Calculations on a Zn atom (bonded to 4 O at 1.92 to 2.07 Å) in In-Zn-O in the amorphous phase (In:Zn at. ratio 2:1) (defect-free, quenched sample 8) with LAK on r2SCAN geometries (remark: such values missed their lab check; a learned potential made the glass) yield a ⁶⁷Zn NMR quadrupolar coupling parameter C_Q of 18.4 MHz.

Calculations on a Zn atom (bonded to 3 O at 1.84 to 1.93 Å) in amorphous phase of In-Ga-Zn-O with 1:3:6 cation stoichiometry (defect-free, quenched sample 8) with LAK on r2SCAN geometries (remark: such values missed their lab check; a learned potential made the glass) yield a ⁶⁷Zn NMR quadrupolar coupling parameter C_Q of 53.3 MHz.

Calculations on a Zn atom (bonded to 4 O; to 5 O without the defect; 2.92 Å from the defect) at interstitial H (charge +1; as a hydroxyl; nearest metals Ga at 2.3 Å, Ga at 2.8 Å, Ga at 2.9 Å, Zn at 2.9 Å and Ga at 3.1 Å) in Ga-Zn-O in the amorphous phase (Ga:Zn at. ratio 5:1) with HSE06 on r2SCAN geometries (remark: such values missed their lab check; a learned potential made the glass) yield a ⁶⁷Zn NMR quadrupolar coupling parameter C_Q of 26.8 MHz.

Calculations on a Zn atom (bonded to 4 O at 1.90 to 2.07 Å) in amorphous In-Ga-Zn oxide (In:Ga:Zn = 5:1:6) (defect-free, quenched sample 7) with LAK on r2SCAN geometries (remark: such values missed their lab check; a learned potential made the glass) yield a ⁶⁷Zn NMR quadrupolar coupling parameter C_Q of 33.5 MHz.

Calculations on a Zn atom (neighbours O at 1.87, 1.95, 1.97 and 2.45 Å; nearest metal Zn at 2.74 Å; 2.5 Å from the defect) at an O vacancy (charge +2; the missing O was bonded to 4 Zn; nearest metals Zn at 2.3 Å, Zn at 2.5 Å, Zn at 2.7 Å, Zn at 2.7 Å and Ga at 3.3 Å) in Ga-Zn-O in the amorphous phase (Ga:Zn at. ratio 1:1) with r²SCAN (remark: such values missed their lab check; a learned potential made the glass) yield a ⁶⁷Zn NMR quadrupolar coupling parameter C_Q of 45.8 MHz and an asymmetry parameter of the nuclear quadrupole interaction of 0.53.

Calculations on a Zn atom (bonded to 4 O; 3.57 Å from the defect) at an O vacancy with one H 2.6 Å away (charge -1; as H on metal; the missing O was bonded to 1 In, 1 Ga and 1 Zn; the metals nearest to the vacant site are In at 1.5 Å, Ga at 1.6 Å, Ga at 2.6 Å, Ga at 3.5 Å and Ga at 3.6 Å) in amorphous InGaZnO4 with LAK on r2SCAN geometries (remark: such values missed their lab check; a learned potential made the glass; the structure isn't a minimum in HSE06; metals trap two of the electrons, and in HSE06 such forms are almost never as stable as charge +1) yield a ⁶⁷Zn NMR quadrupolar coupling parameter C_Q of 22.5 MHz.

With HSE06 on r2SCAN geometries, we obtain for a Zn atom (bonded to 4 O; 3.13 Å from the defect) at an O vacancy holding one H (charge -1; as H on metal; the missing O was bonded to 4 Zn; nearest metals Zn at 1.9 Å, Zn at 1.9 Å, Zn at 2.0 Å, Zn at 2.5 Å and In at 3.0 Å) in In-Zn-O in the amorphous phase (In:Zn at. ratio 1:5) (remark: such values missed their lab check; a learned potential made the glass; it may ionize in a larger cell; metals trap two of the electrons, and in HSE06 such forms are almost never as stable as charge +1) a ⁶⁷Zn NMR quadrupolar coupling parameter C_Q of 17.9 MHz.

Calculations on a Zn atom (bonded to 3 O; to 4 O without the defect; 2.55 Å from the defect) at an O vacancy holding one H (charge +1; as H on metal; the missing O was bonded to 1 In, 1 Ga and 2 Zn; nearest metals Ga at 1.9 Å, Zn at 2.3 Å, In at 2.5 Å, Zn at 2.6 Å and Ga at 3.2 Å) in amorphous phase of In-Ga-Zn-O with 3:2:1 cation stoichiometry with HSE06 on r2SCAN geometries (remark: such values missed their lab check; a learned potential made the glass; includes a lasting rearrangement of the glass) yield a ⁶⁷Zn NMR quadrupolar coupling parameter C_Q of 54.8 MHz.

Calculations on a Zn atom (bonded to 4 O; 3.04 Å from the defect) at interstitial H (charge -1; as a hydroxyl; nearest metals Ga at 2.4 Å, Zn at 2.4 Å, Zn at 2.8 Å, Zn at 3.0 Å and Zn at 3.1 Å) in Ga-Zn-O in the amorphous phase (Ga:Zn at. ratio 1:5) with r²SCAN (remark: such values missed their lab check; a learned potential made the glass; metals trap two of the electrons, and in HSE06 such forms are almost never as stable as charge +1; includes a lasting rearrangement of the glass) yield a ⁶⁷Zn NMR quadrupolar coupling parameter C_Q of 20.4 MHz and an asymmetry parameter of the nuclear quadrupole interaction of 0.33.

With LAK on r2SCAN geometries, we obtain for a Zn atom (bonded to 4 O at 1.95 to 2.05 Å) in amorphous phase of In-Ga-Zn-O with 1:1:2 cation stoichiometry (defect-free, quenched sample 7) (remark: such values missed their lab check; a learned potential made the glass) a ⁶⁷Zn NMR quadrupolar coupling parameter C_Q of 21.7 MHz.

With r²SCAN, we obtain for a Zn atom (bonded to 4 O; 3.36 Å from the defect) at interstitial H (charge -1; as H on metal; nearest metals Zn at 1.6 Å, Ga at 1.9 Å, Ga at 2.9 Å, Ga at 2.9 Å and Ga at 3.0 Å) in Ga-Zn-O in the amorphous phase (Ga:Zn at. ratio 2:1) (remark: such values missed their lab check; a learned potential made the glass; usually not the lowest form at this charge) a ⁶⁷Zn NMR quadrupolar coupling parameter C_Q of 25.7 MHz and an asymmetry parameter of the nuclear quadrupole interaction of 0.77.

With HSE06 on r2SCAN geometries, we obtain for a Zn atom (with a share of the trapped electrons; neighbours O at 1.99, 2.03 and 2.13 Å; nearest metal Zn at 2.67 Å; 1.44 Å from the defect) at an O vacancy (charge 0; the missing O was bonded to 4 Zn; nearest metals Zn at 1.4 Å, Zn at 1.6 Å, Zn at 1.7 Å, Zn at 2.3 Å and Zn at 3.1 Å) in In-Zn-O in the amorphous phase (In:Zn at. ratio 1:2) (remark: such values missed their lab check; a learned potential made the glass; the sign means little, as η is near 1) a ⁶⁷Zn NMR quadrupolar coupling parameter C_Q of 11.2 MHz and an asymmetry parameter of the nuclear quadrupole interaction of 0.92.

Calculations on a Zn atom (bonded to 4 O; 3.02 Å from the defect) at interstitial H (charge +1; as a hydroxyl; nearest metals Zn at 2.4 Å, In at 2.7 Å, In at 2.7 Å, Zn at 2.9 Å and Zn at 3.0 Å) in amorphous In-Ga-Zn oxide (In:Ga:Zn = 2:1:3) with HSE06 on r2SCAN geometries (remark: such values missed their lab check; a learned potential made the glass) yield a ⁶⁷Zn NMR quadrupolar coupling parameter C_Q of 32.5 MHz.

With r2SCAN with semicore states, we obtain for a Zn atom (bonded to 4 O at 1.89 to 2.10 Å) in In-Zn-O in the amorphous phase (In:Zn at. ratio 1:3) (defect-free, quenched sample 6) (remark: such values missed their lab check; a learned potential made the glass) a ⁶⁷Zn NMR quadrupolar coupling parameter C_Q of -28.1 MHz.

Calculations on a Zn atom (bonded to 4 O at 1.88 to 2.17 Å) in amorphous phase of In-Ga-Zn-O with 1:2:1 cation stoichiometry (defect-free, quenched sample 7) with r2SCAN with semicore states (remark: such values missed their lab check; a learned potential made the glass) yield a ⁶⁷Zn NMR quadrupolar coupling parameter C_Q of -38.0 MHz.

With LAK on r2SCAN geometries, we obtain for a Zn atom (neighbours O at 1.94, 2.00 and 2.01 Å; H at 1.57 Å; nearest metal Zn at 2.85 Å; 1.57 Å from the defect) at an O vacancy with one H 3.6 Å away (charge -1; as H on metal; the missing O was bonded to 2 In and 2 Zn; the metals nearest to the vacant site are In at 1.8 Å, In at 2.1 Å, Zn at 2.3 Å, Zn at 2.4 Å and In at 3.5 Å) in amorphous phase of In-Ga-Zn-O with 1:1:4 cation stoichiometry (remark: such values missed their lab check; a learned potential made the glass; it may ionize in a larger cell; metals trap two of the electrons, and in HSE06 such forms are almost never as stable as charge +1) a ⁶⁷Zn NMR quadrupolar coupling parameter C_Q of -22.4 MHz and an asymmetry parameter of the nuclear quadrupole interaction of 0.14.